{"formula": "a-InZnO (In:Zn = 1:3)", "case": "O atom (bonded to 4 Zn; 2.69 Å from the defect) at interstitial H (charge +1; as a hydroxyl; nearest metals Zn at 2.3 Å, Zn at 2.5 Å, Zn at 2.5 Å, Zn at 2.5 Å and In at 2.6 Å)", "xc": "r2SCAN", "remark": "such values missed their lab check; a learned potential made the glass", "¹⁷O C_Q [MHz]": -2.29, "η (EFG)": 0.34}
{"formula": "bare Ir(111)", "case": "N atom (bonded to 2 C and Zr; one of 2 alike) of intact adsorbed Zr(NEtMe)4, coverage 0.63 per nm²", "xc": "r²SCAN+rVV10", "bond distance R(N–C) [Å]": 1.46, "bond distance R(N–Zr) [Å]": 2.08, "height z (z = 0 at the top heavy atom of the adsorbate-free surface) [Å]": 3.9}